Simulation summary

Q: What does LAK on r2SCAN geometries give for a Ga atom (bonded to 4 O; 3.71 Å from the defect) at interstitial H (charge -1; as H on metal; nearest metals In at 1.7 Å, Ga at 2.7 Å, Zn at 3.0 Å, Zn at 3.3 Å and Ga at 3.5 Å) in amorphous InGaZnO4 with a low mass density of 5.24 g cm⁻³ (remark: such values missed their lab check; a learned potential made the glass; usually not the lowest form at this charge)?
A: The quadrupole coupling C_Q of ⁷¹Ga is -12.7 MHz.